Calculated properties

At the DFT (PBE) level, trigonal Fe$_3$LaBa$_2$O$_9$ (P$\bar{3}$m1, trigonal) (pressurized to 5 GPa) shows a theoretical VBM–CBM gap of 0.00 eV.
In experiments on MgO (periclase, Fm-3m), the refractive index is 1.66 (at 4300 nm). In experiments on MgO (phase not stated), the electronic permittivity is 2.95 (optical frequencies). At the DFT (PBE) level, wurtzite magnesia shows a lowest q = 0 optical phonon frequency ν$_{opt}$ (minus sign if imaginary) of 187.1 cm^-1, an average high-frequency dielectric constant of 2.982, a static refractive index n(0) averaged over directions of 1.727 and a Δn (n$_e$ − n$_o$) of 0.029.
At the DFT (PBE) level, trigonal Hf$_3$S$_5$Se (P3m1, trigonal) shows a hole eff. mass (directional harmonic avg.) of 0.305 mₑ.
According to WC, rhombohedral Al$_3$ScZn$_2$O$_8$ (R$\bar{3}$m, rhombohedral) ((0001) biaxial strain, ε = -0.8%) has a theoretical VBM–CBM gap of 3.65 eV.